DFT (LDA) predicts that YIG (yttrium iron garnet) has a sound velocity, longitudinal of 6.95 km s⁻¹, a S-wave velocity VS of 3.60 km s⁻¹ and a Debye temperature θD of 539 K. In the lab, it shows a longitudinal speed of sound of 7.29 km/s (garnet), a transverse speed of sound of 3.886 km/s (garnet, cubic, 293 K, Hill average of single-crystal constants, ultrasonic pulse) and a Debye temperature of 562.4 K (garnet).